Calculated properties

crystal  symmetry  method  result
Ca-Mg-Cu compound CaMgCu10  Pmmm  r²SCAN  width of the hyperbolic frequency range 0.00 eV; average interband contribution to Im(ε) in the 800–2500 nm range 33
La-Fe compound LaFe  Fmmm  r²SCAN+rVV10  net magnetic moment μ 0.00 μB/atom
C8H18BrLiN2O4  Fdd2  HSE  calculated direct band gap 5.88 eV; calculated band gap with SOC 5.74 eV; calculated Eg^dir (with SOC) 5.74 eV
Hf2ZnGa  P4/mmm  r²SCAN  Ga 4p orbital occupancy per atom 2.6; barycentre of the filled part of the Ga 4p band referenced to the Fermi energy -2.96 eV
Ba-Al-Sn compound Ba7Al4Sn9  Fmm2  r²SCAN  DOS at the Fermi level 0.40 per eV per atom
potassium zinc chloride (K2Zn3Cl8)  C2/m  r²SCAN+rVV10  ΔE(VB1–VB2) 0.00 eV
europium tin phosphide (EuSn2P2)  R-3m  r²SCAN+rVV10  net magnetic moment μ 1.40 μB/atom
thallium strontium manganese bromide (TlSrMn2Br8)  P-3  HSE  calculated energy gap for one spin direction 5.44 eV
double perovskite strontium copper tungstate  -  r²SCAN  unsigned on-site spin magnetic moment (Cu, w/ SOC) 0.68 Bohr magnetons
francium platinum oxide (Fr3PtO4)  I4/mmm  r²SCAN  O-site Vzz -8.78 ×10²¹ V/m²; ηQ(O) 0.05; magnitude of CQ(O) 5.43 MHz; highest zero-field quadrupole resonance frequency of the O nuclei 1.63 MHz
platinum indium antimonide (Pt12InSb3)  Fmm2  r²SCAN  resistivity–mean free path product along the worst axis 93.1 ×10⁻¹⁶ Ω m²
Y-Ag-Sn compound YAgSn  P63mc  r²SCAN  shear modulus μ 45.6 GPa; Young's modulus of elasticity 114 GPa; ν 0.25; calculated density 7.34 g/cc; bulk modulus (K) 76.5 GPa; elastic anisotropy (universal index) 0.17